We ran rev-vdW-DF2 on monoclinic GaInSe2Te (space group Cm) and found that its mean In-site bond distance (CN = 6) is 2.844 Å.